MEAM (force field) gives the (11-20) surface of CoCu (space group R-3m) (3.7 Å film) a surface energy of 1.8 J/m².
DFT-r2SCAN gives neutral antisite palladium on the aluminum sublattice (Pd_Al) in AlPd5Pt2 (space group Pbam, #55) (32-atom cell) a mean outward shift of the defect site's first shell of neighbours of 0.031 Å and a largest shift of a host atom of 0.058 Å.
DFT-HSE06 gives the (010) surface of PdCo3SiGe3 (space group Cm) (8.9 Å film) a density of states within about 0.2 eV of the Fermi level of 0.267 states/eV per atom.
DFT-r2SCAN predicts that a slab cut parallel to the (110) plane of Hf2RhZn (about 9 Å thick, with Au for the outermost Rh) has a work function of 4.5 eV.
HISS predicts that davemaoite (CaO3Si) (space group Pm-3m, #221) has a longitudinal speed of sound in a polycrystal of 10.77 km/s, a transverse speed of sound in a polycrystal of 6.464 km/s and an elastic Debye temperature of 1025 K. When CaO3Si (wollastonite, P-1) is measured, the longitudinal speed of sound is 7.48 km/s, the transverse speed of sound is 4.26 km/s and the Debye temperature is 594 K (from elastic constants).
DFT-PBEsol predicts that the (110) surface of RhRuVZn (space group F-43m, #216) (8.4 Å film) has a density of states within about 0.2 eV of the Fermi level of 0.717 states/eV per atom.
r2SCAN+SOC predicts that a neutral Zn vacancy (next to 4 Sc and 4 Zn) in ScAgZn2 (space group F-43m) (32-atom cell) has a density of states within about 0.4 eV of the Fermi level of 0.439 states/eV per atom.
DFT-r2SCAN gives the (101) surface of B2BaIr2 (space group I4/mmm, #139) (11.1 Å film) a mean distance to the nearest neighbour of 2.252 Å, a distance between the film's outermost nuclei of 9.881 Å and a shortest distance between two atoms of 1.985 Å.
BEEF-vdW predicts that a nitrogen dopant on an oxygen site (N_O) (next to 1 Mg, 2 Sn and 1 Zn) in MgO8Sn2Zn3 (space group C2/m, #12) (1 in 16) (remark: doubtful: it includes the strain energy of another functional's geometry) has a substitution energy of 4.9 eV.
DFT-HSE06 predicts that B4CrMo4Ni3 (space group Aem2, #39) has a calculated band gap of 0.0 eV.
SOGGA gives a cadmium dopant on a zinc site (Cd_Zn) (8-fold site) in GePd4SnZn2 (space group P4/mmm, #123) (1 in 8) a density of states within about 0.4 eV of the Fermi level of 0.391 states/eV per atom.
r2SCAN+rVV10 gives an antimony dopant on a tellurium site (Sb_Te) (3-fold site) in Ge2Se3Sn2Te (space group Pm, #6) (1 in 4) a substitution energy of 1.1 eV.
HSE12 predicts that an iron dopant on an iridium site (Fe_Ir) in Ba2IrO6 (space group P6_3mc, #186) (1 in 4) has a density of states within about 0.4 eV of the Fermi level of 0.190 states/eV per atom, a spin polarisation near the Fermi level of -37.20 %, a net spin moment of the cell of 5.39 μB and a largest spin moment on one atom of 2.234 μB.
r2SCAN+SOC gives CuIn2Pd3 (space group P4/mmm, #123) a volume of 16 Å³ per atom.
rev-vdW-DF2 gives As2PS6 (space group P-31m) (remark: doubtful: the cell and its end members may not have kept one structure) an energy of mixing from AsS2 and PS2 in the P-3m1 structure of -24.20 meV/atom.
MACE-MPA-0+D3(BJ) (machine-learned potential) gives CaMgO8Te2 (space group P-3m1, #164) an elastic constant C11 of 133.2 GPa, an elastic constant C12 of 77.10 GPa, an elastic constant C13 of 41.41 GPa, an elastic constant C33 of 85.48 GPa, an elastic constant C44 of -7.98 GPa and a highest zone-centre vibration of the computed cell of 822.0 cm⁻¹.